Calculated properties

Q: What does HSE06 give for MgSe₂ (C2/m, monoclinic) (remark: doubtful: it includes the strain energy of another functional's geometry)?
A: The E_form is -0.8 eV per atom.

Q: What does r²SCAN give for CdPtNiZn (I4̄m2, tetragonal)?
A: The E_form is -0.3 eV per atom.

Task: estimate the PET-OMat-S (machine-learned potential) result for Ti4WZn3 (P4/mmm).
Answer: E_form -0.2 eV per atom

Q: What does PBEsol give for CsK₃H₄ (I4/mmm, tetragonal)?
A: The E_form is -0.2 eV per atom.

Task: estimate the r²SCAN result for In₃Ga₃SbAs₅ (Pmm2, orthorhombic).
Answer: E_form -0.4 eV per atom

Task: estimate the MS-PBEl result for PdCuSbO (P4/nmm, tetragonal).
Answer: E_form -0.3 eV per atom

Task: estimate the r²SCAN result for V₅Pd (P4/mmm, tetragonal).
Answer: E_form -0.1 eV per atom

Q: What does PBEsol give for Al₂TeSe₄ (I4/m, tetragonal)?
A: The E_form is -0.6 eV per atom.